Simulation summary

* NiWZr2 in P4/mmm, tetragonal: DFT-HSE06 bulk modulus 152 GPa
* Sr2Au3Ge in R-3m, +0.75% biaxial strain in the (0001) plane: DFT-HSE06 lowest optical phonon at the zone centre (negative if imaginary) 33.37 cm⁻¹
* PtBaAs2O8 in C2/m, monoclinic: DFT-PBEsol (remark: doubtful) electron effective mass 1.37 m_e
* SnIn2ZnO6 in R3, rhombohedral, -1.2% uniaxial strain parallel to [0001]: DFT-PBEsol energy relative to the unstrained cell 0.859 meV/atom, uniaxial stress, positive in tension -1.891 GPa